Compound	System	Method	Remark	Result
O vacancy with 2 N in place of 2 O beside it near the interface of amorphous Al2O3 on β-Ga2O3(-201)	1.1 Å into the β-Ga2O3 from interface 1	TASK	one site in one model; a metastable level in HSE06; involves a charge at which two N have bonded as N2 or its anion; the defect moves or rebonds away from this site; includes a wider rearrangement of the stack; the same calculation in HSE06 missed its lab check	charge transition level (CTL) +6/+5 with the β-Ga2O3 VBM set to zero 1.21 eV; charge transition level (CTL) +5/+4 with the β-Ga2O3 VBM set to zero 0.95 eV; charge transition level (CTL) +4/+3 with the β-Ga2O3 VBM set to zero 1.24 eV
near-interfacial V_O center in the SiO2 (amorphous)/β-Ga2O3(010) stack	0.9 Å into the β-Ga2O3 from interface 1, at a site bonded to 3 Ga	r²SCAN	one site in one model; the same calculation in HSE06 missed its lab check	charge transition level (CTL) +2/0 with the β-Ga2O3 VBM set to zero 1.90 eV